First-principles data

| Compound | Space group | Functional | Result |
|---|---|---|---|
| cubic lithium magnesium hydride (Li₂MgH₄) | Fd3̄m | a learned potential, on a structure that the potential relaxed and DFT didn't | volume of the MLFF-optimized structure without DFT optimization 9.38 Å3/atom; energy of formation ΔE_f from a machine-learned interatomic potential at the geometry optimized with that potential rather than DFT -0.353 eV/atom; energy relative to competing phases from a machine-learning potential, on a geometry optimized with the potential but not with DFT 32 meV atom⁻¹ |
| Zn2(NH2)F3 | P21/m | r2SCAN+rVV10 | D_calc 3.90 g/cm^3; energy of cohesion 3.56 eV/atom |
| orthorhombic thorium nickel silicide (ThNiSi₂) | Cmcm | r2SCAN meta-GGA | D_calc 8.32 g/cm^3; energy above the lowest-energy combination of other phases -46 meV atom⁻¹; energy of cohesion 5.85 eV/atom; DOS at E_F 0.38 per eV per atom |
| tetragonal PtPb₄ intermetallic | P4/nbm | r2SCAN with the coupling to phonons | electronic heat capacity coefficient γ_el (r2SCAN functional) 11.69 mJ/(mol K²) |
| orthorhombic magnesium molybdenum boride (MgMoB₄) | Cmmm | r2SCAN meta-GGA | enthalpy of formation -0.20 eV/atom |
| NaZrTeSe | R3m | HSE06 hybrid DFT | calculated energy gap 0.00 eV |
| monoclinic ordered CuGaTe₁.₅S₀.₅ | C2 | HSE06 hybrid DFT | calculated minimum direct energy gap 1.48 eV |
| orthorhombic CuZnTeI | I2₁2₁2₁ | r2SCAN with spin-orbit coupling | r²SCAN linear spin-splitting constant α_VBM 0.19 eV Å; ΔE_valley (VBM, r2SCAN) 0.000 meV |